[DFT-r2SCAN] spinel Ni2GeO4: net spin moment = 0.57 μB/atom
[PET-OMAD-S (machine-learned potential)] rhombohedral Cu5Ir (R32): lowest ω_opt(Γ) (< 0 if imaginary) = 96.93 cm⁻¹
[r2SCAN+D3(BJ)-ATM+SOC] orthorhombic CuAgLa2 (Amm2): mean density of states in a window of roughly ±0.2 eV centred on EF = 0.840 states/eV per atom, mean carrier speed at the Fermi energy = 2.879 10⁵ m/s
[rev-vdW-DF2] rhombohedral Pt3RhCa2 (R-3m), +6.75% shear strain between [1-100] and [0001]: mean density of states in a window of roughly ±0.2 eV centred on EF = 0.438 states/eV per atom, energy relative to the unstrained structure = 17.02 meV atom⁻¹, shear stress τ = 4.419 GPa
[DFT-PBEsol] tetragonal Hg2LiBSe4 (I-4), +1.5% biaxial strain in the (001) plane (remark: without LO-TO splitting): ω_max(Γ) = 562 cm⁻¹
[BLYP] hexagonal CdScNaH6 (P-6): direction-averaged hole mass mh (harmonic mean) = 2.411 m_e
[DFT-PBEsol] tetragonal ZnAu2GeSe4 (I-42m): lowest ω_opt(Γ) (< 0 if imaginary) = -26.18 cm⁻¹
[PET-OMat-S (machine-learned potential)] tetragonal Cu3CrAs2 (P-4m2): E_form = 0.01 eV atom⁻¹